Crystal  Symmetry  System  Theory  Volume [A^3/atom]
Mn2OSe  P3m1, #156  at 1 GPa  r2SCAN meta-GGA  18.6